Computed values

AlMe2Cl adsorbed on hydroxylated β-Ga2O3(010), with 5.8 terminal OH and 5.8 bridging OH per nm², coverage 0.73 × 10¹⁴ cm⁻², molecular state by RPA@PBEsol//r2SCAN+rVV10 (remark: not checked against measurements; counts from the monomer, though the vapour can be largely dimers) => E_slab+ads − E_slab − E_ads,free -1.78 eV
SF₆/α-cristobalite SiO₂(101) with 4.9 Si–CH₃ nm⁻², coverage 0.61 × 10¹⁴ cm⁻², molecular state by HSE06-D3//r2SCAN+rVV10 (remark: not checked against measurements) => E_slab+ads − E_slab − E_ads,free -0.20 eV
SiMe3(NMe2) adsorbed on β-Si3N4(0001) with 6.0 NH2 and 6.0 NH per nm², coverage 0.67 × 10¹⁴ cm⁻², molecular state by rev-vdW-DF2//r2SCAN+rVV10 (remark: not checked against measurements) => E_slab+ads − E_slab − E_ads,free -0.50 eV
adsorbed WOI on W(110) by optB88-vdW//rev-vdW-DF2 (remark: the same calculation in rev-vdW-DF2 missed its lab check) => chemisorption or physisorption energy (negative if bound) -6.82 eV, E_form using solid W and HI, H₂O and H₂ gases as references -3.02 eV
GaCl3 adsorbed on hydroxylated monoclinic HfO2(-111), with 2.3 terminal OH and 2.3 bridging OH per nm², coverage 0.76 per nm², intact by RPBE-D3//r2SCAN+rVV10 (remark: not checked against measurements; counts from the monomer, though the vapour can be largely dimers) => E_slab+ads − E_slab − E_ads,free -2.09 eV
CO₂ adsorbed on a bare NiAl(110) slab, coverage 1.08 × 10¹⁴ cm⁻², molecular state by vdW-DF2 (remark: the same calculation in r2SCAN+rVV10 missed its lab check; at best metastable, as a reacted form is lower in r2SCAN+rVV10) => E_slab+ads − E_slab − E_ads,free -0.30 eV
CH3NC(CH3)NCH2 adsorbed on Co/Si-terminated CoSi(100) by optB88-vdW//rev-vdW-DF2 (remark: the same calculation in rev-vdW-DF2 missed its lab check) => chemisorption or physisorption energy (negative if bound) -3.13 eV, E_form (ref. CH₄(g), NH₃(g), H₂(g)) 2.90 eV
H₂ on CH₃-precovered Ru(0001) (6.9 CH₃/nm²), supercell area of 1.02 nm² by rev-vdW-DF2 (remark: this method missed its lab check on clean surfaces) => chemisorption or physisorption energy (negative if bound) -0.40 eV
AlH(CH3)2 adsorbed on Al-terminated RuAl(100) precovered with 22.3 Ru per nm², 1.07 nm² cell by RPBE//rev-vdW-DF2 (remark: the same calculation in rev-vdW-DF2 missed its lab check on clean surfaces; a bond is so stretched that an adsorbate may be little more than its pieces; the program warned about an electronic state; an adsorbed state may be short-lived; it may split as it lands; the layer is metastable) => chemisorption or physisorption energy (negative if bound) -2.97 eV, ΔΔE_ads vs. clean surface (positive = weaker binding) -1.69 eV
surface-bound CH₃NCH₂ on (210)-oriented HfSi (silicon termination, axial lengths b < c < a) by optB88-vdW//rev-vdW-DF2 (remark: the same calculation in rev-vdW-DF2 missed its lab check) => chemisorption or physisorption energy (negative if bound) -1.64 eV, E_form (ref. CH₄(g), NH₃(g), H₂(g)) 1.41 eV
HBr on AlN(0001) with 75% of top Al sites capped by NH₂ and 25% by NH₃, coverage 1.00 × 10¹⁴ cm⁻², molecular state by rev-vdW-DF2//r2SCAN+rVV10 (remark: not checked against measurements; the slab has an unscreened polarization field; at best metastable, as a reacted form is lower in r2SCAN+rVV10) => E_slab+ads − E_slab − E_ads,free -0.19 eV
InMe3 adsorbed on a free monolayer of WSe2, coverage 0.66 per nm², intact by rev-vdW-DF2//r2SCAN+rVV10 (remark: not checked against measurements) => E_slab+ads − E_slab − E_ads,free -0.50 eV
hexafluoroacetylacetone (enol) adsorbed on Si(100)-(2×1), with one H on each dimer atom, coverage 0.85 per nm², intact by HSE06-D3//r2SCAN+rVV10 (remark: not checked against measurements; at best metastable, as a reacted form is lower in r2SCAN+rVV10) => E_slab+ads − E_slab − E_ads,free -0.37 eV
SiPh(OMe)3 adsorbed on Si0.5Ge0.5(100)-(2×1), with one H on each dimer atom, coverage 0.41 × 10¹⁴ cm⁻², molecular state by HSE06-D3//r2SCAN+rVV10 (remark: not checked against measurements; one random arrangement of the alloy) => E_slab+ads − E_slab − E_ads,free -0.69 eV
GaCl₃ adsorbed on OH-terminated amorphous Al₂O₃ (7.2 OH nm⁻²), coverage 0.90 × 10¹⁴ cm⁻², molecular state by rev-vdW-DF2//r2SCAN+rVV10 (remark: not checked against measurements; one small patch, and a learned potential made the glass; counts from the monomer, though the vapour can be largely dimers; the surface is metastable, as it has a lower form; a bond of the surface opens) => E_slab+ads − E_slab − E_ads,free -1.87 eV
TiCl₄ adsorbed on H-terminated 4H-SiC(0001), with one H on each top Si atom, coverage 1.02 × 10¹⁴ cm⁻², molecular state by HSE06-D3//r2SCAN+rVV10 (remark: not checked against measurements) => E_slab+ads − E_slab − E_ads,free -0.50 eV
Cl* on Si-terminated C54-TiSi₂(111) (Si precoverage 18.4 nm⁻²), supercell area of 1.36 nm² by r2SCAN+rVV10//rev-vdW-DF2 (remark: the same calculation in rev-vdW-DF2 missed its lab check on clean surfaces; the surface itself rearranges; the layer rearranges into a lower form than its reference; an adsorbed state may be short-lived; the layer is metastable) => chemisorption or physisorption energy (negative if bound) -4.10 eV, ΔΔE_ads vs. clean surface (positive = weaker binding) -0.79 eV
N₂H₄ on NH-precovered Ir(111) (3.9 NH/nm²), supercell area of 1.03 nm² by rev-vdW-DF2 (remark: this method missed its lab check on clean surfaces; the layer has a lower arrangement that the search missed; the search may have missed a lower arrangement of the layer) => chemisorption or physisorption energy (negative if bound) -1.24 eV, ΔΔE_ads vs. clean surface (positive = weaker binding) 0.49 eV
MeOH adsorbed on hydroxylated bixbyite In2O3(111), with 3.4 bridging OH per nm², coverage 0.56 per nm², intact by ωB97M-V//r2SCAN+rVV10 (remark: not checked against measurements) => E_slab+ads − E_slab − E_ads,free -1.15 eV
H₂O₂ adsorbed on a bare InP(110) slab, coverage 0.68 × 10¹⁴ cm⁻², molecular state by RPBE-D3//r2SCAN+rVV10 (remark: the same calculation in r2SCAN+rVV10 missed its lab check; at best metastable, as a reacted form is lower in r2SCAN+rVV10) => E_slab+ads − E_slab − E_ads,free -0.73 eV
adsorbed SiH(CH₃)₃ on Co(0001) by RPBE//rev-vdW-DF2 (remark: the same calculation in rev-vdW-DF2 missed its lab check; some starts fell apart, so it may be short-lived) => chemisorption or physisorption energy (negative if bound) 0.25 eV, E_form (ref. CH₄(g), SiH₄(g), H₂(g)) 1.23 eV
TaF5 adsorbed on bare NiSi(010), in the setting Pnma, whose b is the shortest axis, coverage 0.89 per nm², intact by r2SCAN+rVV10 (remark: not checked against measurements; partly dissociated, with a bond stretched by over 18%; the thin slab distorts; counts from the monomer, though the vapour can be largely dimers; at best metastable, as a reacted form is lower in r2SCAN+rVV10) => E_slab+ads − E_slab − E_ads,free -1.59 eV
SiH₄ adsorption on TiN(111) carrying a complete F overlayer in the positions of the next N plane, coverage 1.08 × 10¹⁴ cm⁻², molecular state by vdW-DF2 (remark: not checked against measurements; an idealized termination) => E_slab+ads − E_slab − E_ads,free -0.19 eV
TaBr₅ adsorbed on the Al-terminated Al₃Ta(110) surface pre-covered by 7.2 Br nm⁻², supercell area of 1.4 nm² by r2SCAN+rVV10//rev-vdW-DF2 (remark: the same calculation in rev-vdW-DF2 missed its lab check on clean surfaces; the surface itself rearranges; may include a further rebuilding of the surface) => chemisorption or physisorption energy (negative if bound) -0.52 eV